nitrogen atom replacing tellurium in a free-standing GaTe monolayer | hybrid DFT (HSE06) (remark: the defect holds the carrier little better than the perfect sheet does; such values missed their lab check) | transition level above valence band (+1/0): -0.14 eV | transition level below conduction band (+1/0): 2.31 eV | transition level relative to the vacuum level (+1/0): -5.87 eV